{"formula": "cubic ZrPdNiSn(1 1 0)", "sg": "F-43m", "case": "9.1 Å thick layer", "xc": "vdW-DF3-opt2", "DOS within ~0.2 eV of EF [states/eV per atom]": 0.720}
{"formula": "Hg2CuTi-type Mn2CoGa(1 1 0)", "case": "4.0 Å thick layer", "xc": "r²SCAN", "DOS within ~0.2 eV of EF [states/eV per atom]": 0.649, "near-EF spin polarization [%]": -38.13, "maximum local spin moment [μ_B]": 4.090}
{"formula": "orthorhombic VPd11(0 1 0)", "sg": "Cmmm", "case": "11.6 Å thick layer", "xc": "HSEsol", "DOS within ~0.2 eV of EF [states/eV per atom]": 0.746}
{"formula": "La2Au4Ag3", "case": "(001)-oriented film, film thickness ~7 Å, plane indexed on the ordered lattice", "xc": "r²SCAN", "DOS within ~0.2 eV of EF [states/eV per atom]": 0.469}